{"compound": "ZrTc", "space_group": "Pm-3m", "method": "DFT (r2SCAN)", "incompressibility [GPa]": 183}
{"compound": "CePd2Al2", "space_group": "P4/nmm", "method": "DFT (r2SCAN)", "remark": "the magnetic order is undecided", "maximum on-site magnetic moment [μ_B]": 1.01, "magnetization [T]": 0.15, "magnitude of the spin polarization at the Fermi level [%]": 6, "lowest energy among non-FM spin configurations, referenced to FM [meV per magnetic atom]": 0.0}
{"compound": "Ba5Au2O8", "space_group": "I4/mmm", "method": "DFT (r2SCAN)", "magnetic moment [μB per atom]": 0.0}
{"compound": "In2AlSb3", "space_group": "I-4m2", "system": "anion: Sb", "method": "r2SCAN+rVV10", "ΔE_hydrolysis (to SbH3) [eV per H₂O]": -1.80}
{"compound": "Hg7Cd24GaSe32", "space_group": "P-43m", "method": "r2SCAN+rVV10", "theoretical energy band gap [eV]": 0.0}
{"compound": "C15b ZrNi5", "method": "DFT (r2SCAN)", "volume per atom [Å³ per atom]": 12}
{"compound": "TiNb2C3", "space_group": "P-3m1", "system": "(10-12) slab, slab: large", "method": "DFT (r2SCAN)", "ΔE_H* (r2SCAN) [eV]": 0.05}
{"compound": "HfGe2F8", "space_group": "C2/m", "method": "hybrid DFT (HSE06)", "theoretical energy band gap [eV]": 6.1}
{"compound": "BaRuGa3", "space_group": "Pm-3m", "method": "DFT-PBEsol", "magnetic moment [μB per atom]": 0.0}
{"compound": "K2NiF4-type dibarium stannate", "system": "gap: HSE06", "method": "the Bethe-Salpeter equation (on r2SCAN's bands)", "BSE binding energy of the lowest singlet exciton [eV]": 0.364, "first bright exciton energy above S1 [meV]": 0.000, "energy of the first non-dark singlet exciton relative to the lowest singlet [meV]": 0.000, "first bright exciton's total oscillator strength [per nm³]": 1.49, "oscillator strength of the first bright exciton along its strongest polarization direction [per nm³]": 2.2, "exciton singlet–triplet splitting [meV]": 88.4}
{"compound": "VMoAs2", "space_group": "Pmc21", "method": "DFT (r2SCAN)", "shear elastic modulus [GPa]": 93, "Young's modulus E [GPa]": 225}
{"compound": "CuAlO(AsO4)", "space_group": "P21/c", "method": "DFT (r2SCAN)", "maximum on-site magnetic moment [μ_B]": 0.70, "magnetization [T]": 0.00, "lowest energy among non-FM spin configurations, referenced to FM [meV per magnetic atom]": -21}
{"compound": "kesterite Ag2ZnSiSe4", "method": "hybrid DFT (HSE06)", "theoretical min. direct gap [eV]": 2.01, "theoretical band gap with SOC [eV]": 1.95}
{"compound": "Na2AgAs2", "space_group": "C2/m", "method": "DFT (r2SCAN)", "density [g/cm3]": 4.60, "formation energy ΔEcp relative to the most competing phases [meV per atom]": 30, "cohesive energy [eV per atom]": 2.54, "N(EF) [per eV per atom]": 0.29}
{"compound": "Cs10As2S8BrCl3", "space_group": "Cm", "system": "(001) slab", "method": "DFT (r2SCAN)", "surface energy [J/m2]": 0.2}
{"compound": "SrCoSi", "space_group": "P4/nmm", "method": "DFT (r2SCAN)", "formation energy per atom [eV per atom]": -0.4}